Computed values

- GaB2NAs2 in P3m1: SevenNet-0 (machine-learned potential) elastic modulus C44 32.40 GPa, ν_VRH 0.328, polycrystalline longitudinal sound velocity 5.576 km s⁻¹, S-wave velocity of the polycrystalline material 2.821 km s⁻¹, Debye temperature from elastic wave velocities 393.5 K
- Zn5RuSc in P4/mmm, -1.2% equibiaxial strain in (001): hybrid DFT (HSE06) cell volume per atom 17.0 Å^3/atom
- NiPt7 in I4/mmm: DFT (r2SCAN) (remark: not the ground state) cell volume per atom 14.8 Å^3/atom
- Sn2TiSe3S3 in R3: PBEsol+DMFT maximum long-time d-shell magnetic moment in the paramagnetic phase 0.000 μ_B, max. d-shell μ_inst 1.424 μ_B
- Ti3SiO in Pm-3m: SevenNet-0 (machine-learned potential) B_0 107 GPa
- rock-salt YN in Fm-3m, +1.5% uniaxial strain along [001]: GW (G0W0@HSE06) computed band gap 1.13 eV [measured: unstrained YN (Fm-3m): band gap = 1.5 eV]
- BiCuRb5As in R3m: DFT (r2SCAN) computed minimum direct energy gap 0.940 eV
- Sc3As2Bi in P63/mmc: DFT (PBEsol) density of electronic states g(E) within roughly 0.4 eV on either side of the Fermi level 0.364 states/eV per atom
- Ag2ScCaGe2 in P-3m1: MACE-MPA-0 (machine-learned potential) lowest zone-center optical phonon frequency (negative if imaginary) 27.10 1/cm
- monoclinic scandium oxide fluoride in P21/c, under biaxial strain of +2% in the (001) plane, other dimensions fixed: DFT (LDA) (remark: doubtful) hole eff. mass (directional harmonic avg.) 1.600 m_0
- Ga2NiCo4Ag in R-3m: SevenNet-l3i5 (machine-learned potential) formation energy 0.03 eV/atom
- GeTa2Se4 in C2/m: PET-OMat-S (machine-learned potential) (remark: without LO-TO splitting) top zone-centre optical mode 249 1/cm
- NiRb3O2 in P42/mnm, (001)-layered antiferromagnetic order: DFT (r2SCAN) cell volume per atom 24.0 Å^3/atom
- C16H11ClO in P1, uniaxial strain ε = +0.75% along [010]: HISS computed minimum direct energy gap 3.388 eV, hole eff. mass (directional harmonic avg.) 2.712 m_0
- NiCoFe2Pt in P4mm: PET-OMat-S (machine-learned potential) lowest zone-center optical phonon frequency (negative if imaginary) 56.00 1/cm
- AlPd8 in I4/mmm: GFN1-xTB (tight binding) cell volume per atom 15.4 Å^3/atom